When the potassium technetium arsenide KTc₃As₂ (space group C2/m) is calculated with r2SCAN meta-GGA, the cell volume per atom is 20 Å³/atom.
We ran r2SCAN meta-GGA on intermetallic Ir₂Cu (space group P-3m1) and found that its ρ_calc is 18.38 g/cc, its ΔE vs. competing phases is 63 meV atom⁻¹, its cohesive energy per atom is 5.98 eV/atom and its DOS at E_F is 0.69 per eV per atom.
When intermetallic ErPdSn(30-32) surface (space group P-62m) is calculated with r2SCAN meta-GGA, the WF is 3.9 eV.
When the platinum bismuth telluride Pt₃Bi₄Te₂ (space group P31m) is calculated with optB86b-vdW, the cell volume per atom is 27 Å³/atom.
We ran r2SCAN meta-GGA on In₂GeTe (space group I-42d) and found that its cell volume per atom is 33 Å³/atom.
We ran r²SCAN+U+rVV10 on the sodium molybdenum oxide Na₃MoO₄ (space group Pmn2₁) and found that its magnetic moment per atom is 0.0 μ_B/atom.
We ran HSE06 hybrid DFT on BiGaO3 (space group R3c) and found that its calculated E_g^dir is 4.43 eV.
We ran vdW-DF3-opt2 on the calcium copper lead phosphide Ca₃Cu₂Pb₂P₄ (space group P-3m1) and found that its ΔH_f is -0.7 eV/atom.
When the calcium cobalt boride CaCo₂B₂ (space group I4/mmm) is calculated with r2SCAN meta-GGA, the shear modulus of elasticity is 85 GPa and the E is 204 GPa.
When normal spinel magnesium aluminate is calculated with r2SCAN meta-GGA, the formation energy E_f of the most favorable swap defect between two different elements is 0.47 eV.
When the thulium cobalt silicide TmCoSi (space group Pnma) is calculated with r2SCAN meta-GGA, the cell volume per atom is 16 Å³/atom.
When double perovskite strontium yttrium tantalate(10-1) surface is calculated with r2SCAN meta-GGA (remark: on (10−1), next to O and Y), the r2SCAN E_act for H₂_ads dissociation is 0.46 eV, the dissociative adsorption barrier of gas-phase H₂ (r2SCAN) is 0.31 eV, the r2SCAN final-state (FS) energy of H₂ split into neighbouring adsorbates is -0.66 eV and the r2SCAN transition-state energy for H₂ dissociation is 0.31 eV.
We ran r2SCAN meta-GGA on Zr2PbC (space group P63/mmc) and found that its degree of elongation of the equilibrium particle shape is 1.09, its flatness of the equilibrium crystal shape is 1, its proportion of the equilibrium particle surface occupied by the dominant facet type is 40 %, its mean specific surface energy of the Wulff polyhedron is 1.57 J m⁻², its formation energy at a particle size of 5 nm is -0.559 eV/atom and its sphericity of the Wulff shape is 0.93.
We ran r²SCAN+rVV10 on Zn₂GeTe₄ (space group I-4) and found that its compression modulus is 38 GPa.
When CrP₂O₇ (space group P2₁) is calculated with r²SCAN+U, the cell volume per atom is 12 Å³/atom.
When intermetallic LaPdPb(20-21) surface (space group P-62m) is calculated with r2SCAN meta-GGA, the surface energy σ is 0.9 J m⁻².
When CaNiSi2O6 (space group C2/c) is calculated with r²SCAN+U+rVV10, the ρ_calc is 3.85 g/cc and the ΔE vs. competing phases is -21 meV atom⁻¹.
When pyrochlore Mn₂In₂O₇(211) surface is calculated with the study of adsorption in HSE06+D4 (starting from r²SCAN's structures), the ΔE_ads(H₂O) at the HSE06-D4 level is -1.41 eV.
We ran r2SCAN meta-GGA on the rubidium platinum carbide Rb₂PtC₂ (space group P-3m1) and found that its ΔH_f is -0.2 eV/atom.
We ran G0W0@r²SCAN on MnSn2O6 (space group P42/mnm) (start: r²SCAN) and found that its r2SCAN+G0W0 band gap is 2.96 eV, its minimum spin-conserving direct band gap (r2SCAN+G0W0) is 2.99 eV, its energy separation between spin-up and spin-down conduction band edges from one-shot GW on r2SCAN is 0.30 eV and its energy separation between the spin-up and spin-down valence band maxima in single-shot GW starting from r2SCAN is 0.03 eV.
We ran r²SCAN+rVV10 on AgIn₂AlSb₂Te₂ (space group P-4m2) and found that its magnetic moment per atom is 0.0 μ_B/atom.
When Rb₃K₃Zn₄Sn₃Se₁₃ (space group R3m) is calculated with r²SCAN+rVV10, the ΔH_f is -0.9 eV/atom.
We ran r2SCAN meta-GGA on the yttrium copper boride Y₂₇CuB₅₃ (space group P-6m2) and found that its magnetic moment per atom is 0.0 μ_B/atom.
We ran DD-r²SCANH with spin-orbit coupling on the lanthanum zinc oxide La₂ZnO₄ (space group P4₂/ncm) and found that its smallest vertical gap relative to the band gap E_g, both from DD-r2SCANH is 0.00 eV.
When CaIn2O4 (space group Pnma) is calculated with r2SCAN meta-GGA, the cell volume per atom is 13 Å³/atom.
When PdCrO2 (space group R-3m) is calculated with r2SCAN meta-GGA, the compression modulus is 190 GPa.
We ran r²SCAN+rVV10 on the manganese tantalum selenide MnTa₂Se₆ (space group C2/m) (remark: the magnetic order is undecided) and found that its largest atom-resolved magnetic moment is 3.44 μB, its spontaneous magnetization is 0.23 T, its abs((N_↑ − N_↓)/(N_↑ + N_↓)) at E_F is 8 % and its energy of the lowest non-ferromagnetic order relative to the ferromagnetic state is 2 meV per magnetic atom.
When the gallium ruthenium oxide GaRuO₄ (space group P2₁/c) is calculated with HSE06 hybrid DFT, the calculated E_g^dir is 1.79 eV.
When wolframite-type indium tantalate (start: r²SCAN) is calculated with G0W0@r²SCAN, the G0W0-corrected r2SCAN minimum direct band gap is 5.95 eV and the difference between the direct and fundamental band gaps (G0W0 from r2SCAN) is 0.21 eV.
We ran G0W0 with spin-orbit coupling on Ag₂CdSiTe₃Se (space group Cm) and found that its calculated bandgap energy is 1.1 eV.
We ran r²SCAN+rVV10 on intermetallic CaTlBi₂(111) surface (space group P4/mmm) and found that its WF is 3.7 eV.
We ran r2SCAN meta-GGA on the (001) surface of La3AuN (space group Pnma) and found that its surface energy σ is 0.9 J m⁻².